According to r²SCAN+U+rVV10, sodium mercury manganese chloride (NaHgMnCl6) in No. 15 has an electron band mass of 36.00 m_e.
At the r²SCAN+U level, copper nickel chromium oxide (CuNiCr2O8) in No. 12 shows an electron band mass of 5.30 m_e.
At the r2SCAN meta-GGA level, UON in No. 62 shows an electron band mass of 6.60 m_e.
According to r2SCAN meta-GGA, barium lead titanium oxide (BaPb2Ti2O7) in No. 155 has an electron band mass of 1.70 m_e.
At the r2SCAN meta-GGA level, ZrCuNaSe2S in No. 63 shows an electron band mass of 0.61 m_e.
According to r2SCAN meta-GGA, RaLaMgRuO6 in I-4 has an electron band mass of 2.50 m_e.
According to r2SCAN meta-GGA, NaPuO2(CO3) in P63/mmc has an electron band mass of 9.60 m_e.
According to r²SCAN+U, calcium manganese oxide (CaMn2O4) in No. 62 has an electron band mass of 1.90 m_e.
At the r²SCAN+rVV10 level, palladium gallium bromide (PdGa2Br8) in No. 12 shows an electron band mass of 7.60 m_e.
At the r²SCAN+U level, NiSe3O9 in No. 9 shows an electron band mass of 4.60 m_e.
At the r²SCAN+rVV10 level, C11H11NO3S in No. 2 shows an electron band mass of 8.10 m_e.
Measurements on ZnO (hexagonal (C6v), P63mc) find an electron mass of 0.28 m_e (single crystal). According to r2SCAN meta-GGA, zinc oxide (ZnO) in No. 87 has an electron band mass of 0.28 m_e.
At the r²SCAN+U level, lithium cadmium chromium fluoride (LiCd2CrF8) in No. 65 shows an electron band mass of 1.80 m_e.
At the r2SCAN meta-GGA level, CaGaO(BO3) in Ccc2 shows an electron band mass of 0.52 m_e.
According to r2SCAN meta-GGA, PaLi2SbO6 in No. 148 has an electron band mass of 39.00 m_e.
At the r²SCAN+U level, nickel platinum hafnium oxide (NiPtHfO6) in No. 102 shows an electron band mass of 5.50 m_e.
According to r²SCAN+rVV10, CeCsTeS in No. 187 has an electron band mass of 5.10 m_e.
At the r²SCAN+rVV10 level, C11H15N5O2 in No. 2 shows an electron band mass of 21.00 m_e.
According to r²SCAN+rVV10, sodium barium cerium selenide (Na2BaCeSe4) in No. 10 has an electron band mass of 18.00 m_e.
According to r2SCAN meta-GGA, sodium gallium fluoride (Na3GaF6) in No. 148 has an electron band mass of 0.58 m_e.
According to r2SCAN meta-GGA, potassium lanthanum neptunium oxide (K4LaNp3O12) in No. 229 has an electron band mass of 2.70 m_e.
At the r²SCAN+rVV10 level, K2CuP3S9 in P21/c shows an electron band mass of 1.40 m_e.
According to r²SCAN+rVV10, C22H28MnN4O6 in P-1 has an electron band mass of 2.80 m_e.
At the r2SCAN meta-GGA level, barium bismuth plutonium oxide (Ba3BiPu2O9) in No. 164 shows an electron band mass of 27.00 m_e.
According to r2SCAN meta-GGA, LuNb3(PO4)6 in R3 has an electron band mass of 7.00 m_e.
At the r2SCAN meta-GGA level, K9Y3Si12O32F2 in P-1 shows an electron band mass of 0.53 m_e.
According to r²SCAN+rVV10, potassium thallium copper bromide (KTlCuBr6) in No. 1 has an electron band mass of 11.00 m_e.
At the r²SCAN+rVV10 level, HgSb2Se2Cl2 in No. 12 shows an electron band mass of 0.19 m_e.
At the r²SCAN+rVV10 level, BeHBr in No. 36 shows an electron band mass of 0.68 m_e.
At the r2SCAN meta-GGA level, SrBa3Ge2O8 in No. 164 shows an electron band mass of 0.41 m_e.
At the r²SCAN+rVV10 level, Ac2SiCl2 in P-3m1 shows an electron band mass of 0.39 m_e.
At the r²SCAN+rVV10 level, cesium rubidium strontium chloride (Cs2RbSr2Cl7) in No. 139 shows an electron band mass of 0.45 m_e.